First-principles data

wurtzite GaN (P63mc), Cu on Ga's site, charge -1, spin 1/2, about Cs symmetry, nucleus: Ga with 4 N at 1.92 to 1.96 Å, 3.17 Å from the atom with the most spin, mean of 3 alike
functional: r2SCAN on HSE06 geometries
remark: the isotropic part lacks core polarization; in a test radical the isotropic part was over 25% off the all-electron value
⁶⁹Ga isotropic hyperfine coupling: 14.1 MHz
dipolar hyperfine coupling T(⁶⁹Ga) (A∥ = A_iso + 2T): 2.89 MHz